Calculated properties

| compound | method | dipole moment change on excitation [D] |
|---|---|---|
| C_B(0,-1) C_B(0,0) C_B(1,0) C_N(-1,-2) C_N(0,-1) C_N(0,-2) defect in hBN | r2SCAN Berry phase and orbital centroids | 14.1 |